First-principles data

Q: What does DFT (PBEsol) give for Co2NiSi2Ti in Pmc2_1, No. 26?
A: The unit cell dimension a is 3.516 Å, the unit-cell edge length b is 7.562 Å, the lattice parameter c is 5.158 Å, the crystal density is 6.794 g/cm3, the average nearest-neighbor distance ⟨dNN⟩ is 2.345 Å and the shortest Ti–X distance (X in the first shell) is 2.487 Å.

Task: estimate the DFT (PBEsol) result for O5SnW in Pm, No. 6 (under biaxial strain of +1.6% in the (001) plane, other dimensions fixed) (remark: doubtful).
Answer: strain energy per atom 8.483 meV atom⁻¹

Task: estimate the r2SCAN meta-GGA result for AuCu3Sn4 in C2/m, No. 12 ((001) plane strained biaxially by -0.8%).
Answer: theoretical band gap Eg 0.00 eV

Q: What does MACE-MPA-0 (machine-learned potential) give for AuInO2 in R-3m, No. 166 (using the AgInO2 cell parameters)?
A: The shear modulus (VRH average) is 38.97 GPa, the VRH-averaged elastic modulus E is 104.1 GPa, the second-order elastic constant C11 is 140.3 GPa, the second-order elastic constant C12 is 65.07 GPa, the second-order elastic constant C13 is 80.50 GPa and the second-order elastic constant C33 is 265.1 GPa.

Task: estimate the DFT (PBEsol) result for ordered Mg0.25Zn0.75Se in P3m1, No. 156.
Answer: theoretical smallest valence-to-conduction band gap at the same k-point 1.411 eV

Task: estimate the PET-MAD-S 1.6 (machine-learned potential) result for O8Sn3Ti in Immm, No. 71 (remark: without LO-TO splitting).
Answer: top zone-centre optical mode 769 cm⁻¹

Q: What does DFT (PBEsol) give for Al2BGa3N6 in Cm, No. 8?
A: The CBM effective mass is 0.28 mₑ.

Task: estimate the SCAN result for As2Cl2Na3V in Fmm2, No. 42 (at p = 1 GPa).
Answer: theoretical band gap Eg 0.61 eV

Q: What does r2SCAN meta-GGA give for LuO8ScTa2 in Cm, No. 8 (-2% [100] uniaxial strain)?
A: The theoretical band gap Eg is 4.09 eV.

Q: What does DFT (PBE) give for Sr4Sb2O in I4/mmm (on the lattice of Ba4Sb2O)?
A: The average nearest-neighbor distance ⟨dNN⟩ is 3.047 Å and the average distance from the Sr site to its first coordination shell is 2.785 Å.

Q: What does RPBE give for a nanosheet of ordered HfSe0.75S1.25 (+1.2% equibiaxial in-plane strain)?
A: The ionization potential is 5.87 eV.

Task: estimate the PET-OMAD-S (machine-learned potential) result for TiWAl6 in P4/mmm.
Answer: lowest optical phonon frequency at Γ (imaginary shown as negative) 128.3 cm⁻¹

Q: What does EAM (force field) give for Ta2WCo9 in R3m (+1.5% uniaxial strain along [11-20])?
A: The average volume per atom is 12.2 Å^3/atom.

Q: What does SCAN give for CoNi2Si6 in P-3m1, No. 164 ((0001) plane strained biaxially by +1%)?
A: The D(E) averaged from about 0.2 eV below to about 0.2 eV above EF is 0.177 states/eV per atom.

Q: What does HSE06 hybrid DFT give for GeO8SnTi2 in Pmmm, No. 47 (-0.8% [001] uniaxial strain) (remark: doubtful: it includes the strain energy of another functional's geometry)?
A: The strain energy per atom is 0.065 meV atom⁻¹.

Q: What does MACE-MPA-0 (machine-learned potential) give for BaBiFeO6Pb in F-43m, No. 216?
A: The lowest optical phonon frequency at Γ (imaginary shown as negative) is -153.5 cm⁻¹.